Computed values

crystal  system  theory  remark  result
bare Ru(0001)  reaction Hf(OtBu)4 → Hf(OtBu)3* + OtBu* (Hf(OtBu)4 = tetrakis(tert-butoxo)hafnium) at a full inhibitor layer of butanal (bound by butanal → C4H7O* + ½ H2; 3.8 per nm²), less one molecule per cell,, 1.57 nm² cell  r2SCAN+rVV10  an unconfirmed saddle; the inhibitors move aside, over an unknown barrier  length of the reacting Hf–O bond in the transition-state structure 2.92 Å; length of the reacting O–Ru bond in the transition-state structure 2.26 Å
clean Cu(111) surface  reaction Hf(OtBu)4 → Hf(OtBu)3* + OtBu* (Hf(OtBu)4 = tetrakis(tert-butoxo)hafnium) at a full inhibitor layer of ethanol (bound by EtOH → C2H5O* + ½ H2; 4.7 per nm²), less one molecule per cell,, 1.48 nm² supercell  r2SCAN+rVV10  includes a rearrangement of the surface; the inhibitors move aside, over an unknown barrier  length of the reacting Hf–O bond in the transition-state structure 3.24 Å; length of the reacting O–Cu bond in the transition-state structure 1.93 Å
bare W(110)  reaction Hf(OiPr)4 → Hf(OiPr)3* + OiPr* (Hf(OiPr)4 = tetraisopropoxohafnium) at a full inhibitor layer of acetic acid (bound by AcOH → C2H3O2* + ½ H2; 7.4 per nm²), less one molecule per cell,, 1.48 nm² cell  r2SCAN+rVV10  the inhibitors move aside, over an unknown barrier  length of the reacting Hf–O bond in the transition-state structure 2.79 Å; length of the reacting O–W bond in the transition-state structure 3.35 Å
amorphous SiO2 with 4.1×10¹⁴ OH/cm²  reaction [C2H3O2]* + HfCpCl3 → Cl* + [C2H3O2]Hf(C5H5)Cl2 (HfCpCl3 = trichloro(cyclopentadienyl)hafnium) at a full inhibitor layer of acetic acid (bound by AcOH + OH* → C2H3O2* + H2O; 3.4 per nm²), 1.45 nm² supercell  r2SCAN+rVV10  an unconfirmed saddle; one patch of a glass that a learned potential made; the slab has a lower form  length of the reacting Hf–O bond in the transition-state structure 2.62 Å; length of the reacting Cl–Si bond in the transition-state structure 2.56 Å; length of the reacting Hf–Cl bond in the transition-state structure 2.54 Å; length of the reacting O–Si bond in the transition-state structure 1.81 Å
a-Si3N4 with an areal density of 4.3 per nm² for NH2 and 4.3 per nm² for NH  reaction [CHO2]* + HfCl4 → Cl* + [CHO2]HfCl3 at a full inhibitor layer of HCOOH (bound by HCOOH + NH2* → CHO2* + NH3; 4.3 per nm²), 1.16 nm² supercell  r2SCAN+rVV10  one patch of a glass that a learned potential made; the slab has a lower form  length of the reacting Hf–O bond in the transition-state structure 2.17 Å; length of the reacting Cl–Si bond in the transition-state structure 2.18 Å; length of the reacting Hf–Cl bond in the transition-state structure 3.03 Å; length of the reacting O–Si bond in the transition-state structure 1.92 Å
amorphous HfO2 with 6.7×10¹⁴ OH/cm²  reaction [C2H3O2]* + HfCp2Cl2 → Cl* + [C2H3O2]Hf(C5H5)2Cl* (HfCp2Cl2 = dichlorobis(cyclopentadienyl)hafnium) at a full inhibitor layer of acetic acid (bound by AcOH + OH* → C2H3O2* + H2O; 6.7 per nm²), less one molecule per cell,, 1.19 nm² supercell  r2SCAN+rVV10  an unconfirmed saddle; one patch of a glass that a learned potential made  length of the reacting Hf–O bond in the transition-state structure 2.11 Å; d_short(Cl-Hf) of the reacting pairs at the TS 2.77 Å; TS Cl···Hf distance, longer reacting contact 3.06 Å